{"formula": "TaNb₂TiO₈", "sg": "Pm, monoclinic", "xc": "SevenNet-l3i5 (machine-learned potential)", "formation enthalpy [eV per atom]": -2.62}